DFT results

DFT (r2SCAN) predicts that the (121) surface of Al5Sb3Te3 (space group Pmm2) has a surface energy of 0.56 J/m². DFT (r2SCAN) gives the monoclinic Cd1 Cu2 S1 Se3 Sn1(010) surface (space group Cm, monoclinic) (remark: on (010), next to Cu) a barrier to splitting adsorbed H2 in r2SCAN of 0.81 eV, a barrier to splitting gaseous H2 in r2SCAN of 0.727 eV and a transition-state energy for splitting H2 in r2SCAN of 0.73 eV. r²SCANh predicts that Ba16TaP7O24N8 (space group Cm) has a net magnetic moment of 0.00 μB per atom. r²SCAN+rVV10 predicts that rhombohedral Na1 O12 P3 Zr2 (space group R-3c, rhombohedral) has a formation energy of -2.97 eV per atom. RPBE gives the CsCl-type MgPd(110) surface (space group Pm-3m, cubic) (remark: on (110), next to Pd) a barrier to splitting gaseous H2 in RPBE of 0.35 eV, a transition-state energy for splitting H2 in RPBE of 0.35 eV and an energy of H2's fragments side by side in RPBE of -0.11 eV. r²SCAN+rVV10 gives triclinic Ag1 As2 Se6 V1 (space group P1, triclinic) (remark: the magnetic order is undecided) a largest atomic moment of 1.79 μB, a magnetisation of 0.10 T and a lead of parallel spins over the best other order of 2 meV per magnetic atom. hybrid DFT (HSE06) predicts that triclinic Cl2 Re3 Se4 Tl1 (space group P-1, triclinic) has a theoretical least direct gap of 2.35 eV. DFT (r2SCAN) predicts that tetragonal B1 N4 Zr5 (space group I4/m, tetragonal) has a formation energy of -1.72 eV per atom. DFT (r2SCAN) gives the monoclinic C1 O1 Ti3(101) surface (space group C2/c, monoclinic) a work function of 3.38 eV. r²SCAN+U predicts that tetragonal Cr7 O48 Rh1 Sb8 Sr16 (space group I4/m, tetragonal) has a volume of 12.3 Å³ per atom. a search for surface states (r²SCAN+rVV10) predicts that orthorhombic Ba2 Cd1 Te3 (space group Pnma, orthorhombic) (remark: may differ on a face or cut of like energy) has a theoretical reach of empty surface states into the gap of 0.00 eV, a theoretical reach of filled surface states into the gap of 0.10 eV and a theoretical part of the gap that surface states fill of 0.10 eV. DFT (r2SCAN) gives rhombohedral Ca3 Mg2 Ni13 (space group R-3m, rhombohedral) a formation energy of -0.11 eV per atom. r²SCAN+rVV10 predicts that tetragonal Hf2 Te2 V1 (space group I4/mmm, tetragonal) has a shear modulus of 37 GPa and a Young's modulus of 90 GPa. r²SCAN+U gives hexagonal B1 Fe2 O12 P3 (space group P6_3/m, hexagonal) a largest atomic moment of 4.02 μB, a magnetisation of 0.00 T and a lead of parallel spins over the best other order of -10 meV per magnetic atom. hybrid DFT (HSE06) gives ZrSnO4 (space group Cmmm) a net magnetic moment of 0.00 μB per atom. the study of adsorption in HSE06+D4 (starting from r²SCAN+rVV10's structures) gives the orthorhombic Ho3 Te2 Tl1(103) surface (space group Immm, orthorhombic) an adsorption energy of H by HSE06+D4 of -0.35 eV. DFT (r2SCAN) gives orthorhombic B1 Hg3 O7 P1 (space group Pna2_1, orthorhombic) a formation energy of -1.45 eV per atom. DFT (r2SCAN) predicts that tetragonal Ge1 Ni8 (space group I4/mmm, tetragonal) has a formation energy of -0.07 eV per atom. r²SCANh gives cubic Ni3 Sb4 Zr3 (space group I-43d, cubic) a formation energy of -0.78 eV per atom. r²SCAN+rVV10 predicts that trigonal Hg5 Se4 Te1 (space group P3m1, trigonal) (remark: metallic, and in good metals electrons carry most of the heat) has a Debye mean of the sound speeds of 1.35 km/s, a highest sound speed in any direction of 3.17 km/s, a lowest sound speed in any direction of 1.08 km/s, an acoustic impedance of a polycrystal of 22.8 MRayl and a least lattice thermal conductivity at 300 K by Cahill's model of 0.30 W/(m K). r²SCAN+rVV10 gives orthorhombic Ga1 Ge1 Hf1 (space group Cmcm, orthorhombic) a formation energy of -0.52 eV per atom. DFT (r2SCAN) gives tetragonal Co2 Ga1 Mn1 (space group P4/mmm, tetragonal) a shear modulus of 99 GPa and a Young's modulus of 247 GPa. DFT (r2SCAN) gives the hexagonal Al3 Hf2 Pd1(10-10) surface (space group P6_3/mmc, hexagonal) a surface energy of 1.87 J/m². DFT (r2SCAN) predicts that GdF3 (space group Fm-3m) has a theoretical band gap of 4.69 eV. Measurements on GdF3 (Pnma) find a band gap of 11.0 eV (film). r²SCAN+rVV10 gives orthorhombic Ni1 Pr5 Sb2 (space group Pbam, orthorhombic) an elongation of the equilibrium shape of 1.01, a flatness of the equilibrium shape of 1.187, a share of the equilibrium shape on its main form of face of 23 %, a mean surface energy of the equilibrium shape of 1.08 J/m², a formation energy of a 5 nm particle of -0.589 eV per atom and a sphericity of the equilibrium shape of 0.95. a hydrogen-like model (on r²SCAN+rVV10's band mass) gives a F interstitial defect (F_i) in monoclinic As3 Cd2 Sb1 Sn2 (space group C2, monoclinic) (remark: a hydrogen-like estimate) a defect's acceptor level, above the valence-band top of 0.10 eV and a defect's deepest level, from the nearer band edge of 0.09 eV. DFT (r2SCAN) gives the tetragonal Ca1 Mg8 Pd4(110) surface (space group I4/mmm, tetragonal) a surface energy of 1.00 J/m². hybrid DFT (HSE06) predicts that cubic Ho1 Pt1 Sb1 (space group F-43m, cubic) (remark: 4f levels left out) has a theoretical band gap of 0.73 eV. r²SCAN+rVV10 predicts that the tetragonal YC2(110) surface (space group I4/mmm, tetragonal) has a work function of 2.45 eV. hybrid DFT (HSE06) gives monoclinic Cr2 Cs6 O7 (space group P2_1/c, monoclinic) a largest atomic moment of 1.49 μB, a magnetisation of 0.00 T and a lead of parallel spins over the best other order of -34 meV per magnetic atom. DFT (r2SCAN) gives the monoclinic C1 N2 Na2(001) surface (space group C2/m, monoclinic) a surface energy of 0.41 J/m². r²SCAN+rVV10 predicts that the (001) surface of Ca2SbH (space group P4/nmm) (against: InP) has a semilocal ionisation energy of 3.24 eV and a semilocal electron affinity of 2.49 eV.